First-principles data

Q: What does DFT (PBEsol) give for Ca₆HfSe₂S₆ in Fm-3m?
A: The hole mass (harmonic mean over directions) is 0.564 m_e, the shear modulus (Hill average) is 34.58 GPa, the Young's modulus (Hill average) is 84.92 GPa, the elastic constant C11 is 115.3 GPa, the elastic constant C12 is 20.42 GPa and the elastic constant C44 is 27.93 GPa.

Q: What does WC give for CsNaCdS₂ in P3m1?
A: The hole mass (harmonic mean over directions) is 0.847 m_e.

Task: estimate the DFT (PBEsol) result for Ba₆ZrSe₅O₃ in Fmm2.
Answer: hole mass (harmonic mean over directions) 1.271 m_e

Task: estimate the r²SCAN+rVV10 result for BeAl₂Te₄ in I-4.
Answer: hole mass (harmonic mean over directions) 0.347 m_e

Q: What does MVS give for Na₂Al₂Se₃S in P1?
A: The hole mass (harmonic mean over directions) is 1.726 m_e.

Task: estimate the GLLB-SC result for BeZn₃S₄ in P-43m.
Answer: hole mass (harmonic mean over directions) 0.493 m_e

Task: estimate the DFT (PBEsol) result for AuHg₂BSe₂S₂ in Pmn2₁.
Answer: hole mass (harmonic mean over directions) 0.513 m_e, shear modulus (Hill average) 19.64 GPa, Young's modulus (Hill average) 52.69 GPa, Poisson's ratio (Hill average) 0.342 and longitudinal speed of sound in a polycrystal 3.207 km/s

Q: What does DFT (PBEsol) give for SnGe₂N₄ in Imma?
A: The hole mass (harmonic mean over directions) is 0.706 m_e, the shear modulus (Hill average) is 138.3 GPa, the Young's modulus (Hill average) is 339.0 GPa, the Poisson's ratio (Hill average) is 0.226 and the Vickers hardness (empirical estimate) is 20.89 GPa.

Q: What does r²SCAN+D3(BJ) give for AuGaSe2 in I-42m?
A: The hole mass (harmonic mean over directions) is 0.529 m_e.

Q: What does DFT (r2SCAN) give for AgAcPb2Se4 in I4/mmm?
A: The hole mass (harmonic mean over directions) is 0.147 m_e.

Q: What does DFT-LDA give for ordered Cd₀.₂Zn₀.₈Te in P3m1?
A: The hole mass (harmonic mean over directions) is 0.267 m_e.

Q: What does vdW-DF2 give for K2HgSiSe4 in I-42m?
A: The hole mass (harmonic mean over directions) is 1.388 m_e, the shear modulus (Hill average) is 9.35 GPa, the Young's modulus (Hill average) is 24.53 GPa, the elastic constant C11 is 35.19 GPa and the elastic constant C12 is 14.39 GPa.

Task: estimate the hybrid DFT (HSE06) result for Rb5NaC2O6F2 in Pm (remark: doubtful).
Answer: hole mass (harmonic mean over directions) 6.496 m_e

Task: estimate the MVS result for KScGeBr₃Cl₃ in P1 (remark: doubtful).
Answer: hole mass (harmonic mean over directions) 3.187 m_e

Task: estimate the rev-vdW-DF2 result for ZnSiSe₃ in R-3.
Answer: hole mass (harmonic mean over directions) 0.343 m_e

Task: estimate the DFT (PBEsol) result for Cs₃RbBr₃I in Amm2 (remark: doubtful).
Answer: hole mass (harmonic mean over directions) 1.837 m_e